Simulation summary

Compound & Space group & System & Theory & Remark & Result \\
\hline
α-quartz SiO2 & P3221 & vacancy of O, net spin 0 μB at charge +2 and 1 μB at charge +1 & HISS + one-dimensional multiphonon theory with HSE06 coupling & one charge is never the lowest (negative U); the carrier changes its orbital on the way; one vibration describes it poorly; from an extrapolated curve; other routes probably dominate; such values missed their lab check badly, and real capture can be far faster & direct MPE electron capture cross section at room temperature (initial charge +2) 5.4e-15 cm² \\
the gas-phase reaction SiMe2(OMe)2 + HF → SiMeF(OMe)2 + CH4 & - & - & transition-state theory on PBE0-D3(BJ) & not checked against measurements; the barrier from the reactants' complex may be much higher & log10 of the pseudo-first-order rate constant in s⁻¹ at 100 Pa of co-reactant and 200 °C -11.6; log10 of the pseudo-first-order rate constant in s⁻¹ at 100 Pa of co-reactant and 300 °C -9.2; log10 of the pseudo-first-order rate constant in s⁻¹ at 100 Pa of co-reactant and 400 °C -7.5 \\
clean (110) surface of GaAs & - & reaction Bi (adatom) + As (top layer) → Bi (top layer) + As (adatom) (an adatom's exchange into the top layer), 1.35 nm² cell & r²SCAN+rVV10 & - & zero-point vibrational energy correction to the barrier height -0.01 eV; ZPE contribution to the reaction energy ΔE -0.01 eV \\
gaseous MgI & - & - & ωB97M-V//PBE0-D3(BJ) & - & electronic ground-state spin multiplicity 2 \\
PdAl & P2$_1$3 & Pd-Al divacancy & r²SCAN & this method missed its lab check on diffusion in compounds & barrier height for migration 0.79 eV; diffusion activation energy Q, E$_f$ + E$_m$, stoichiometric composition at 300 °C 4.01 eV \\
GaAs (gallium arsenide) & F$\bar{4}$3m & recoiling As atom, bonded to 4 Ga, 144-atom cell at 0 K, kicked about 3° off [111], 68° from pointing at a bonded neighbour, on a line that passes 2.1 Å from the Ga atom 4.2 Å ahead & r²SCAN molecular dynamics & not checked against measurements; from the kinematics of one head-on collision with a free atom & threshold Xe ion energy for any lasting displacement damage 12.3 eV; minimum incident electron energy to transfer the threshold displacement energy (any surviving defect) 301 keV \\
wurtzite AlN with Y on 8.33% of the cation sites & - & (0001) film at 0% biaxial strain, one quasi-random Al44Y4N48 cell, single domain & PBEsol & not checked against measurements & e33 piezoelectric coefficient 1.80 C/m²; e31 piezoelectric coefficient -0.70 C/m²; e15 piezoelectric coefficient -0.36 C/m²; e$_{31}$,f -1.39 C/m² \\
SrPtSb & P-6m2 & - & RPBE + Boltzmann transport with electron-phonon scattering & the same calculation in r2SCAN missed its lab check; without dispersion, so weakly bound layers or chains may lie too far apart & electron-phonon resistivity at 295 K along [100] 22.5 μΩ·cm; ρ$_c$(295 K), phonon-limited 119 μΩ·cm; phonon-limited resistivity 3/Tr(σ) at 295 K 30.8 μΩ·cm; carrier mean free path of the electrons at 295 K, as the ρλ product over the electron-phonon resistivity 4.99 nm \\
reaction ScCpCl* → Sc(Cp)* + Cl* on Sc/Si-terminated ScSi(010) (axes c < a < b) & - & - & optB88-vdW//rev-vdW-DF2 & this method puts whole depositions too far uphill; the program warned about an electronic state & Δ$_r$E for separately adsorbed species 0.78 eV \\
dissociative attachment of a free electron to GaCl$_3$(AsH$_3$) (gas phase, products GaCl$_2$(AsH$_3$)⁻ and Cl) & - & - & B2GP-PLYP-D3(BJ)//ωB97X-D3(BJ) & not checked against measurements & minimum energy thermochemically required for the reaction at 0 K 1.52 eV \\
dissociation of adsorbed CHNH into adsorbed HCN and H on Ni/Si-terminated NiSi(010) (b < a < c setting) & - & - & harmonic transition-state theory on optB88-vdW//rev-vdW-DF2 & the same calculation in rev-vdW-DF2 missed its lab check on barriers & log10 of the forward rate coefficient in s⁻¹ at 200 °C 1.6; log10 of the forward rate coefficient in s⁻¹ at 300 °C 3.6; log10 of the forward rate coefficient in s⁻¹ at 400 °C 5.0; log10 of the site-normalized backward rate constant in s⁻¹ at unit coverages, 300 °C 4.4 \\
BF$_2$(a) → BF(a) + F(a) on the Ir(211) facet & - & - & harmonic transition-state theory on r²SCAN+rVV10//rev-vdW-DF2 & the same calculation in rev-vdW-DF2 missed its lab check on barriers & log10 of the forward rate coefficient in s⁻¹ at 200 °C 4.2; log10 of the forward rate coefficient in s⁻¹ at 300 °C 5.5; log10 of the forward rate coefficient in s⁻¹ at 400 °C 6.5; log10 of the site-normalized backward rate constant in s⁻¹ at unit coverages, 300 °C 4.6 \\
free-standing (010) slab of nonpolar orthorhombic (Pbcn) ZrO$_2$ with 2 cation layers & - & indexed on a 5.0 × 5.6 × 5.2 Å cell, bare & r²SCAN+rVV10 & not checked against measurements; the Pbcn crystal isn't quite a minimum; the film left that phase as it relaxed, and what it became depends on the search & half the slab's total excess 2D stress along the 5.03 Å lattice vector (tensile positive) 0.85 N/m; surface excess stress per side of the slab, at right angles to the 5.03 Å cell axis (negative if compressive) 1.82 N/m; absolute off-diagonal in-plane component of the excess stress tensor per face, with one axis along the 5.03 Å cell edge 5.30 N/m \\
H⁺ release from aqueous [Cu(C$_4$H$_5$O$_6$)(H$_2$O)$_5$]⁺ yielding dissolved [Cu(C$_4$H$_4$O$_6$)(H$_2$O)$_3$] plus 2 H$_2$O & - & ligand, in any protonation state: L-tartrate & ωB97M-V/SMD//B3LYP-D4 with no outer waters and a literature proton hydration energy & this method missed its lab check; the method's mean absolute error on like measurements is 4.1 log units & pK_a at 25 °C -3.2; Δ$_r$G° at 25 °C -18.5 kJ/mol \\
a-InGaZnO$_4$ (cooling rate 3 K/ps) & - & O atom (bonded to 2 In and 1 Zn; 3.36 Å from the defect) at an O vacancy holding one H (charge +1; as H on metal; the missing O was bonded to 1 In, 1 Ga and 2 Zn; nearest metals Zn at 1.8 Å, In at 2.2 Å, Zn at 2.3 Å, Zn at 3.0 Å and Ga at 3.1 Å) & LAK on r²SCAN geometries & such values missed their lab check; a learned potential made the glass & ¹⁷O C_Q 3.99 MHz \\
amorphous In-Ga-Zn oxide (In:Ga:Zn = 1:3:6) & - & 42 Zn atoms, defect-free, quenched sample 2 & LAK on r²SCAN geometries & such values missed their lab check; a learned potential made the glass & average magnitude of the ⁶⁷Zn quadrupole coupling constant C_Q over all Zn atoms 22.1 MHz; average absolute nuclear quadrupole coupling constant (C_Q) of ⁶⁷Zn for the 28 sites with 4-fold oxygen coordination 22.6 MHz; average absolute nuclear quadrupole coupling constant (C_Q) of ⁶⁷Zn for the 12 sites with 5-fold oxygen coordination 15.7 MHz \\
electron-induced dipolar dissociation of gaseous OsO$_2$F$_2$ into F⁻ and OsO$_2$F⁺ & - & - & B2GP-PLYP-D3(BJ)//ωB97X-D3(BJ) & not checked against measurements & minimum energy thermochemically required for the reaction at 0 K 10.05 eV \\
an O vacancy in amorphous In-Zn oxide (In:Zn = 1:5) & - & 150-atom sample no. 5, Fermi level at the conduction band minimum, against ½O2 & r²SCAN & a learned potential made the glass; not checked against measurements & formation energy E^f[X^q] of the lowest-energy site, q = +2 1.88 eV; formation energy E^f[X^q] of the lowest-energy site, q = 0 2.50 eV \\
gas-phase dissociative electron attachment e⁻ + SiCl4(PMe3) → SiCl4⁻ + PMe3 & - & - & PBE0-D3(BJ)//ωB97X-D3(BJ) & not checked against measurements & minimum energy thermochemically required for the reaction at 0 K -0.45 eV \\
rearranged NH$_2$- and NH-terminated amorphous Si$_3$N$_4$ surface at an adsorbed HF coverage of 3.4 nm⁻² & - & 1.16 nm² cell & RPBE//r²SCAN+rVV10 & a rebuilt layer, which a real surface needn't reach; one patch of a glass that a learned potential made & vacuum-level shift ΔE$_{vac}$ from the unmodified surface, with the slab-interior potential as reference 0.24 eV \\
Σ5 (310)[001] symmetric tilt coincidence-site-lattice boundary in CsCl-type IrAl with Ru occupying the Ir site & - & one solute atom per 0.85 nm² & PBEsol & not checked against measurements & minimum segregation energy over all sites, relative to a substitutional site in bulk IrAl (negative if bound) 0.29 eV \\
gas-phase oxidative addition IrCp(CO) + NH3 → IrH(NH2)Cp(CO) & - & - & r²SCAN-D4//ωB97X-D3(BJ) & the same calculation in ωB97M-V missed its lab check on transition metals' reaction enthalpies; strong spin-orbit coupling is left out & enthalpy of reaction at 298 K -133.8 kJ/mol \\
surface reaction NHNH(a) → NHN(a) + H(a) on the N termination of ε-TaN(10$\bar{1}$1) & - & - & harmonic transition-state theory on rev-vdW-DF2 & this method missed its lab check on barriers & log10 of the forward rate coefficient in s⁻¹ at 200 °C 1.0; log10 of the forward rate coefficient in s⁻¹ at 300 °C 3.1; log10 of the forward rate coefficient in s⁻¹ at 400 °C 4.6; log10 of the site-normalized backward rate constant in s⁻¹ at unit coverages, 300 °C -1.3; log₁₀ of the surface reaction probability per collision from the gas phase at 300 °C 0.0 \\
pair of neutral N and Rb atoms in vacuum & - & lowest electronic state found, head-on collision, by centre-of-mass energy & scalar-relativistic LDA & not checked against measurements & apsis of the collision at 1000 eV 0.4072 angstrom; apsis of the collision at 3000 eV 0.2597 angstrom \\